First-principles data

Within RPBE on r²SCAN geometries, Zn migration by the interstitial mechanism in Ta5N6 (P63/mcm) (remark: not checked against measurements; a lower path may be missing; may be a little too low, as the path may rely on the cell's periodic images) is found to have an in-plane migration barrier, (001) plane of 3.59 eV, an upper bound on the 3D migration barrier of 7.54 eV and a solution energy at the highest saddle point, relative to bulk Zn of 6.38 eV.

diffusion of the pair of substitutional S and a vacancy on Al sites along the coincidence interface of Al3Sc(111) with N-terminated WC-type TaN(0001) (matched at 1:4 surface cells, rotated by 0°, TaN strained by -1.6% and -1.6%) was studied in RPBE (remark: the same calculation in r2SCAN missed its lab check; an idealized interface; a lower path may exist), where its migration barrier E<sub>m</sub>, [10-1] direction equals 1.37 eV, its migration barrier E<sub>m</sub>, [-12-1] direction equals 1.37 eV, its migration barrier along the easiest direction, referenced to bulk equals 0.14 eV and its migration barrier in the easiest direction minus the bulk's, plus the segregation energy equals -1.00 eV.